First-principles data

DFT-PBEsol run on AlBAs2 in R3m, -1.5% biaxial strain in the (0001) plane finished: ε⊥ (normal to the (0001) plane) = 0.584 %
DFT-PBEsol run on GaAl2N3 in P3m1, -3% biaxial strain in the (0001) plane finished: ε⊥ (normal to the (0001) plane) = 1.258 %
DFT-PBEsol run on SrMg2Sb2 in P-3m1, -2% biaxial strain in the (0001) plane finished: ε⊥ (normal to the (0001) plane) = 1.333 %
DFT-r2SCAN run on ordered Sn0.25Si0.75 in P3m1, biaxially strained by +1% in the (0001) plane finished: ε⊥ (normal to the (0001) plane) = -0.298 %
DFT-r2SCAN run on alpha-GeTe in R3m, +2% biaxial strain in the (0001) plane finished: ε⊥ (normal to the (0001) plane) = -2.001 %
DFT-PBEsol run on rhombohedral potassium niobate, biaxially strained by -1.5% in the (0001) plane finished: ε⊥ (normal to the (0001) plane) = 1.004 %
DFT-PBEsol run on ordered Sc0.5Ga0.5N in R-3m, biaxially strained by +0.5% in the (0001) plane finished: ε⊥ (normal to the (0001) plane) = -0.240 %
PBE+D3(BJ) run on GaBNAs in P-6m2, -0.5% biaxial strain in the (0001) plane (remark: doubtful) finished: ε⊥ (normal to the (0001) plane) = 0.035 %
rev-vdW-DF2 run on graphite (C) in P63/mmc, -1.2% biaxial strain in the (0001) plane finished: ε⊥ (normal to the (0001) plane) = -0.241 %
DFT-PBEsol run on HfSiC2 in R3m, -0.5% biaxial strain in the (0001) plane finished: ε⊥ (normal to the (0001) plane) = 0.266 %
DFT-PBEsol run on Rb2PtC2 in P-3m1, biaxially strained by +1.5% in the (0001) plane finished: ε⊥ (normal to the (0001) plane) = -0.088 %
DFT-PBEsol run on rhombohedral Al4C3 in R-3m, -0.5% biaxial strain in the (0001) plane finished: ε⊥ (normal to the (0001) plane) = 0.149 %
DFT-PBEsol run on SrAlGeH in P3m1, biaxially strained by +1% in the (0001) plane finished: ε⊥ (normal to the (0001) plane) = -0.759 %
DFT-PBEsol run on layered lithium cobalt oxide, biaxially strained by -0.75% in the (0001) plane finished: ε⊥ (normal to the (0001) plane) = 0.516 %
DFT-PBEsol run on YGa2 in P6/mmm, biaxially strained by +3.6% in the (0001) plane finished: ε⊥ (normal to the (0001) plane) = -7.609 %
DFT-PBEsol run on InGaAlN3 in P3m1, biaxially strained by -0.8% in the (0001) plane finished: ε⊥ (normal to the (0001) plane) = 0.394 %